First-principles data

RbHg2InF8 (P-1) by DFT-r2SCAN → electron density of states mass 0.62 m_e, effective density of conduction states at 300 K 1.2e+19 per cm³, distance to the next conduction band 1.94 eV, hole mass 2.4 m_e, hole density of states mass 3.1 m_e, effective density of valence states at 300 K 1.4e+20 per cm³
Mn2VO3(PO4) (Cm) by r2SCAN+U → electron density of states mass 3.2 m_e, effective density of conduction states at 300 K 1.4e+20 per cm³, distance to the next conduction band of its spin 0.28 eV, distance to the conduction bottom of the other spin 0.48 eV, hole mass 2.4 m_e, hole density of states mass 3.1 m_e
monoclinic cesium lanthanum copper chloride (CsLaCuCl6) (C2) by r2SCAN+rVV10 → electron density of states mass 19 m_e, effective density of conduction states at 300 K 2.1e+21 per cm³, distance to the next conduction band of its spin 2.97 eV, hole density of states mass 17 m_e, effective density of valence states at 300 K 1.7e+21 per cm³, distance to the next valence band of its spin 0.21 eV
trigonal Tm2GeAt2 (P-3m1) by r2SCAN+rVV10 → electron density of states mass 1.2 m_e, effective density of conduction states at 300 K 3.5e+19 per cm³, distance to the next conduction band 2.53 eV, hole mass 0.69 m_e, hole density of states mass 1.4 m_e, effective density of valence states at 300 K 4.1e+19 per cm³
rhombohedral sodium scandium chromium oxide (Na4Sc3CrO8) (R-3m) by r2SCAN+U → electron density of states mass 2.1 m_e, effective density of conduction states at 300 K 7.7e+19 per cm³, distance to the next conduction band of its spin 0.21 eV, hole mass 4.3 m_e, hole density of states mass 4.7 m_e, effective density of valence states at 300 K 2.6e+20 per cm³
KAsO3 (Pbcn) by DFT-r2SCAN → electron density of states mass 0.59 m_e, effective density of conduction states at 300 K 1.1e+19 per cm³, distance to the next conduction band 0.56 eV, hole mass 9.7 m_e, hole density of states mass 20 m_e, effective density of valence states at 300 K 2.3e+21 per cm³
monoclinic C10H8Br2N2Zn (C2/c) by r2SCAN+rVV10 → electron density of states mass 11 m_e, effective density of conduction states at 300 K 9.5e+20 per cm³, distance to the next conduction band 0.00 eV, hole mass 1.5 m_e, hole density of states mass 4.4 m_e, effective density of valence states at 300 K 2.3e+20 per cm³
triclinic Ag3Ru(NH3)6(CN)6·2H2O (P-1) by r2SCAN+rVV10 → electron density of states mass 11 m_e, effective density of conduction states at 300 K 9.5e+20 per cm³, distance to the next conduction band of its spin 2.19 eV, distance to the conduction bottom of the other spin 2.23 eV, hole density of states mass 16 m_e, effective density of valence states at 300 K 1.6e+21 per cm³
C8H9BrF3NO (P1) by r2SCAN+rVV10 → electron density of states mass 4.3 m_e, effective density of conduction states at 300 K 2.3e+20 per cm³, distance to the next conduction band 0.05 eV, hole mass 13 m_e, hole density of states mass 11 m_e, effective density of valence states at 300 K 9.6e+20 per cm³
Cs4As2O7 (C2) by DFT-r2SCAN → electron density of states mass 0.48 m_e, effective density of conduction states at 300 K 8.4e+18 per cm³, distance to the next conduction band 1.69 eV, hole mass 16 m_e, hole density of states mass 13 m_e, effective density of valence states at 300 K 1.1e+21 per cm³
monoclinic rubidium cerium indium selenide (Rb3Ce2InSe6) (C2/m) by r2SCAN+rVV10 → electron density of states mass 2.1 m_e, effective density of conduction states at 300 K 7.7e+19 per cm³, distance to the next conduction band of its spin 0.58 eV, distance to the conduction bottom of the other spin 0.05 eV, hole density of states mass 15 m_e, effective density of valence states at 300 K 1.5e+21 per cm³
Na5Dy4Si4O16F (I-4) by DFT-r2SCAN → electron density of states mass 0.51 m_e, effective density of conduction states at 300 K 9e+18 per cm³, distance to the next conduction band 1.05 eV, hole mass 9.3 m_e, hole density of states mass 12 m_e, effective density of valence states at 300 K 1e+21 per cm³